Tl2BaCl4 (I4/mmm, No. 139)
functional: PBEsol
density: 5.59 g/cm³

K2ZrSiO5 (P6_3/mmc, No. 194)
functional: G0W0 from r2SCAN
computed excess of the least direct gap over the band gap by G0W0, before the exciton: 0.00 eV

YMnBe (P63/mmc)
functional: r2SCAN
computed band gap: 0.00 eV

Li2BeTeBr2 (P6_3mc, No. 186)
functional: HSE06
computed band gap: 4.03 eV

AgAuSe (Fddd)
functional: r2SCAN+rVV10
volume: 22.5 Å³ per atom

3R-Ta2CS2
functional: r2SCAN+D3
energy of formation: -1.07 eV per atom

Li2MgGeO4 (I-4m2)
functional: r2SCAN
bulk modulus: 132 GPa

Ni3Os2Si2O12 (C2/m, No. 12)
functional: PBE
largest atomic moment: 0.49 μB
magnetisation: 0.25 T
size of the spin polarisation at Fermi level: 71 %
lead of parallel spins over the best other order: 5 meV per magnetic atom